Computed values

formula; space group; case; theory; result
Cd4SSe2Te; #160; (10-10) in-plane biaxial strain of +2%; Stillinger-Weber (force field); "strain energy per atom 6.895 meV per atom; average in-plane normal stress (+ tensile, − compressive) 1.910 GPa"
Sr2ZnO2Br2; C2/m; -0.5% biaxial strain in the (100) plane; MACE-MPA-0 (machine-learned potential); "strain energy per atom 0.232 meV per atom; average in-plane normal stress (+ tensile, − compressive) -0.335 GPa"
Ga3AlPAs3; #156; (0001) in-plane biaxial strain of +2%; GFN1-xTB (tight binding); "strain energy per atom 7.117 meV per atom; average in-plane normal stress (+ tensile, − compressive) 2.423 GPa"
o-hafnium oxide; #29; (100) in-plane biaxial strain of +1%; DFT-r2SCAN; "strain energy per atom 3.229 meV per atom; average in-plane normal stress (+ tensile, − compressive) 4.631 GPa"
A15 Nb3Rh; -; (111) in-plane biaxial strain of -1%; MACE-MPA-0 (machine-learned potential); "strain energy per atom 2.932 meV per atom; average in-plane normal stress (+ tensile, − compressive) -2.718 GPa"
SiGe7; #115; ε = -3% along [110], all other strain components zero; Tersoff (force field); "strain energy per atom 8.972 meV per atom; uniaxial stress σ (positive in tension) -4.359 GPa"
Sr2Ca4TeSe5; #5; applied [100]–[010] shear of +1.12%; DFT-PBEsol; "strain energy per atom 0.327 meV per atom; shearing stress (τ) 0.337 GPa"
B3N2P; I-4m2; +4.5% uniaxial strain along [100]; AM05; "strain energy per atom 24.77 meV per atom; uniaxial stress σ (positive in tension) 22.44 GPa"
SrCa3S4; P4/mmm; +1.5% uniaxial strain along [110]; r2SCAN+D3(BJ); "strain energy per atom 2.104 meV per atom; uniaxial stress σ (positive in tension) 1.829 GPa"
SrO2 (strontium peroxide); #71; -1% axial strain in the [100] direction; DFT-r2SCAN; "strain energy per atom 0.411 meV per atom; uniaxial stress σ (positive in tension) -0.833 GPa"
velikite (Cu2HgSnS4); -; -1% axial strain in the [110] direction; DFT-r2SCAN; "strain energy per atom 0.492 meV per atom; uniaxial stress σ (positive in tension) -0.735 GPa"
pyrite-type zinc peroxide; -; +3% equibiaxial strain in (001), other strain components zero; AM05; "strain energy per atom 16.97 meV per atom; average in-plane normal stress (+ tensile, − compressive) 8.298 GPa"